Calculated properties

Calculations on the band of the antisymmetric N-C stretch of CH3 bonded to N (mixed with the skeletal bend at Si bonded to C, two N and O; the higher in wavenumber of 2 such; one mode per cell) at the reacting site after the step O-H* + SiMe2(NMe2)2 → O-SiMe(NMe2)2* + CH4 on α-cristobalite SiO2(101) with 4.9 single silanols per nm² (1.6 nm² cell) with r²SCAN+rVV10 (remark: the product may have lower forms) yield a mean bond distance of the stretching bonds of 1.449 Å, a Cartesian force constant of the bonded pair projected onto the bond axis of 21.5 eV/Å² and a relative contribution of the named vibration to the band of 63 %. Calculations on one N2 molecule in amorphous-phase Ta2O5 (most stable location in one simulation box, center-to-nearest-atom distance in undisturbed glass: 2.55 Å, shortest contact: N···Ta 2.50 Å) with rev-vdW-DF2 on r²SCAN+rVV10 geometries (remark: not checked against measurements; a learned potential made the glass) yield an insertion energy (from the gas phase, negative when bound) of 0.24 eV. With transition-state theory on optB88-vdW//r²SCAN+rVV10, we obtain for the reaction O-H* + HfCl4 → O-HfCl3* + HCl at a full inhibitor layer of butanal (bound by butanal + H* → C4H9O*; 3.0 per nm²) on hydroxylated m-ZrO2(-111) slab carrying 4.5 bridging OH per nm² (A = 1.33 nm², P = 10 Pa) (remark: not checked against measurements; a lower path may exist; from a constrained structure, not a true saddle; the top may be a constrained point on the way into the layer; with estimated vibrations) a log10 of the first-order rate constant for reaction of the adsorbed species, in s⁻¹, at 250 °C of 0.5. Calculations on CH3CCH adsorbed on Si-terminated PtSi(011) (axes b < a < c) with RPBE//rev-vdW-DF2 (remark: the same calculation in rev-vdW-DF2 missed its lab check on binding energies) yield a free energy of adsorption with harmonic vibrational contributions at 200 °C and 10 Pa of -0.38 eV, a free energy of adsorption with harmonic vibrational contributions at 300 °C and 10 Pa of -0.11 eV and a free energy of adsorption with harmonic vibrational contributions at 400 °C and 10 Pa of 0.15 eV.